bare Cu(100) surface, ordered monolayer of the phosphonic acid C4H11O3P (R-PO(OH)2 → RPO3H* + ½ H2, R = butyl), surface density 5.26 molecules per nm², 2 in each cell by rev-vdW-DF2 (remark: this kind of calculation missed its lab check; such changes were mostly too negative; a proton has passed between the heads, so the equation gives their average form) -> work function difference (coated minus uncoated) -0.88 eV